Computed values

A C atom (in C7H13N2Zr; bonded to 3 H and N; one of 2 alike) of the adsorbed product of the step O-Zr(C5H5)(NMe2)2* + NH3 → O-Zr(C5H5)(NH2)(NMe2)* + HNMe2 (earlier: ZrCp(NMe2)3 binds at O-H and loses NMe2 as HNMe2) on OH-terminated α-cristobalite SiO2(101) bearing 4.9 single Si–OH groups per square nanometer (coverage 0.61 per nm²) was studied in PBEsol ΔSCF on r2SCAN+rVV10 geometries (remark: not checked against measurements; the product may have lower forms), where its C 1s core-level shift relative to C bonded to 3 H and N in gas-phase ZrCp(NMe2)3 equals 0.38 eV.